First-principles data

CuBe4 (space group I4/m) by r2SCAN meta-GGA => density 3.87 g/cm³, energy above competing phases 42 meV/atom, cohesive energy 3.87 eV/atom, states at Fermi level 0.16 per eV per atom
Re2Os3Ag (space group P-6m2) by r²SCAN+rVV10 => shear modulus 152 GPa, Young's modulus 392 GPa